Formula	Functional	Remark	Result
P63/mmc CaIn2P2(0001) on P212121 BaSiO3(001)	r²SCAN+rVV10 with HSE06 band edges	-	valence band discontinuity ΔEv (positive if higher in CaIn2P2) 3.88 eV; conduction band discontinuity ΔEc (positive if higher in CaIn2P2) -1.44 eV
Pm-3m CsPbF3(110) on F-43m GaAs(110)	r²SCAN+rVV10 with HSE06 band edges	-	valence band discontinuity ΔEv (positive if higher in CsPbF3) -1.53 eV; conduction band discontinuity ΔEc (positive if higher in CsPbF3) -0.0768 eV
P-3m1 ZrS2(0001) on I-42d CuGaS2(101)	r²SCAN+rVV10 with HSE06 band edges	-	valence band discontinuity ΔEv (positive if higher in ZrS2) -0.747 eV; conduction band discontinuity ΔEc (positive if higher in ZrS2) -1.26 eV
monoclinic AlWO4(20-1)/tetragonal Sr2TiO4(110)	r²SCAN+rVV10 with HSE06 band edges	-	valence band discontinuity ΔEv (positive if higher in AlWO4) 0.171 eV; conduction band discontinuity ΔEc (positive if higher in AlWO4) -1.03 eV
rhombohedral RbHoO2(0001)/cubic K2O(111)	r²SCAN+rVV10 with HSE06 band edges	4f levels left out	valence band discontinuity ΔEv (positive if higher in RbHoO2) -0.778 eV; conduction band discontinuity ΔEc (positive if higher in RbHoO2) 1.07 eV
P-4m2 InGaP2(001) [zincblende (100)] on Cmc21 Ca3Ti2O7(100)	r²SCAN+rVV10 with HSE06 band edges	-	valence band discontinuity ΔEv (positive if higher in InGaP2) 2.80 eV; conduction band discontinuity ΔEc (positive if higher in InGaP2) 0.553 eV
hexagonal Ba4Ta2O9(0001)/hexagonal GdInO3(11-20)	r²SCAN+rVV10 with HSE06 band edges	4f levels left out	valence band discontinuity ΔEv (positive if higher in Ba4Ta2O9) -0.0482 eV; conduction band discontinuity ΔEc (positive if higher in Ba4Ta2O9) 2.01 eV
cubic SrO(100)/tetragonal AuBr(001)	r²SCAN+rVV10 with HSE06 band edges	-	valence band discontinuity ΔEv (positive if higher in SrO) -0.0230 eV; conduction band discontinuity ΔEc (positive if higher in SrO) 2.25 eV
cubic InSb(110)/tetragonal AlGaAs2(112) [zincblende (110)]	r²SCAN+rVV10 with HSE06 band edges	-	valence band discontinuity ΔEv (positive if higher in InSb) 0.587 eV; conduction band discontinuity ΔEc (positive if higher in InSb) -1.07 eV
I4/mmm Nd2O2Te(101) on P63/mmc MoTe2(0001)	r²SCAN+rVV10 with HSE06 band edges	4f levels left out	valence band discontinuity ΔEv (positive if higher in Nd2O2Te) 0.983 eV; conduction band discontinuity ΔEc (positive if higher in Nd2O2Te) 1.95 eV
P42/mnm SnO2(101) on P63/mmc MoSe2(0001)	r²SCAN+rVV10 with HSE06 band edges	-	valence band discontinuity ΔEv (positive if higher in SnO2) -2.42 eV; conduction band discontinuity ΔEc (positive if higher in SnO2) -0.969 eV
rhombohedral NaHoS2(0001)/orthorhombic InPO4(010)	r²SCAN+rVV10 with HSE06 band edges	4f levels left out	valence band discontinuity ΔEv (positive if higher in NaHoS2) 3.73 eV; conduction band discontinuity ΔEc (positive if higher in NaHoS2) 2.31 eV